HSE06 hybrid DFT predicts that the (110) surface of SiTe2 (Ibam) (ending in Te over Te and 2 Si, from the bulk band edges) has an ionisation energy of 5.4 eV.
r2SCAN with HSE06 band edges predicts that an arsenic-for-germanium substitution (As_Ge) in BaGe₄O₉ (P321) (site 6g at 0.15 0.66 0.59) (remark: The perfect crystal gains by a distortion that a defect or a carrier set off in another calculation, so it is probably unstable at 0 K, and these numbers are for the undistorted form) has a (+/-) transition level above the valence band of 3.70 eV and a (+/-) transition level below the conduction band of 1.50 eV.
HSE06 hybrid DFT gives the (001) surface plane of YAgHfS₄ (Imma) (terminated by Hf₂S₄ over Ag, from the bulk band edges) an electron affinity χ of 4.6 eV.
r2SCAN meta-GGA predicts that Ruddlesden–Popper Sr₃V₂O₇ (I4/mmm) has a site-projected magnetic moment of V of 0.81 μB.
r2SCAN+rVV10 predicts that the (100) surface plane of SnGe₃Te₄ (Pmn2₁) (terminated by Ge₂Te₂ over SnGeTe₂, from the bulk band edges) has an electron affinity χ of 3.9 eV.
HSE06 hybrid DFT predicts that hydrogen at an interstitial site (Hᵢ) in RbBaScSi₃O₉ (P2₁/c) has a (+/-) transition level above the valence band of 4.32 eV and a (+/-) transition level below the conduction band of 2.18 eV.
r2SCAN+rVV10 predicts that NpI3 (Cmcm) has an E_exfol of 14.8 meV/Å^2, an E_exf of 80 meV/atom, a depth of the monolayer valence band maximum below the vacuum level of 5.67 eV and a χ (monolayer) of 4.03 eV.
r2SCAN meta-GGA predicts that the (110) surface plane of η-Ti₃NiAl₂N (terminated by half a layer of Al over 2 Ti) has a WF of 3.7 eV.
r2SCAN meta-GGA predicts that the (110) surface plane of YAgSe₂ (P-42₁m) (terminated by half a layer of Ag over Se, from the bulk band edges) has an electron affinity χ of 4.2 eV.
r2SCAN with HSE06 band edges gives an oxygen monovacancy (V_O) in Ba₅SrO₆ (C2/m) (site 8j at 0.24 0.34 0.74) (remark: further charges may be stable) a (2+/+) double donor level above the valence band of 2.49 eV and a (2+/+) double donor level below the conduction band of 0.99 eV.
r2SCAN meta-GGA gives the (110) surface plane of NbRhPt₄ (Cmmm) (terminated by half a layer of Rh over Pt) a WF of 5.0 eV.
r2SCAN meta-GGA gives the (100) surface of B2 TaRu (Pm-3m) (ending in half a plane of Ru over Ta) a WF of 4.0 eV.
r2SCAN meta-GGA predicts that a germanium-for-yttrium substitution adjacent to an oxygen monovacancy (Ge_Y–V_O) in cubic Y₂O₃ (Ia-3) has an energy of the lowest-lying structure found with net charge +3 and pair distance 4.97 Å, referenced to the closest pair of 1.19 eV.
r2SCAN meta-GGA predicts that the (310) surface of Mg4Ni (I4/m) (ending in Mg over Mg) has an E_surf of 0.9 J m⁻².
HSE06 hybrid DFT gives C on B's site next to interstitial H in h-BN (P63/mmc) a complex binding energy (positive means attraction) for C_B⁺ + Hᵢ⁺ -> (C_B–Hᵢ)²⁺ of -0.81 eV and a complex binding energy (positive means attraction) for C_B⁺ + Hᵢ⁻ -> (C_B–Hᵢ)⁰ of 2.63 eV.
r2SCAN+rVV10 predicts that the (001) surface plane of LaI₃ (Cmcm) (terminated by I over LaI) has an E_surf of 0.2 J m⁻².